Within ωB97X-D3(BJ), the homogeneous gas-phase protolytic reaction between Mo(OH)$_2$Cl$_3$ and H$_2$O producing Mo(OH)$_3$Cl$_2$ and HCl is found to have a Mo-O distance (new bond in the first product) of 1.85 Å, a Mo-O Mayer bond order (new bond in the first product) of 1.11, a Hirshfeld charge on the Mo in the first product of 0.87 e, a H-Cl distance (new bond in the second product) of 1.28 Å and a H-Cl Mayer bond order (new bond in the second product) of 0.99.

the gas-phase protolysis Mo((CH3)3CN)2(N(CH3)2)2 + CH3OH → Mo((CH3)3CN)2(N(CH3)2)(CH3O) + HN(CH3)2 was studied in ωB97X-D3(BJ), where its Mo-O distance (new bond in the first product) equals 1.91 Å, its Mo-O Mayer bond order (new bond in the first product) equals 0.84, its Hirshfeld charge on the Mo in the first product equals 0.79 e, its H-N distance (new bond in the second product) equals 1.01 Å and its H-N Mayer bond order (new bond in the second product) equals 0.98.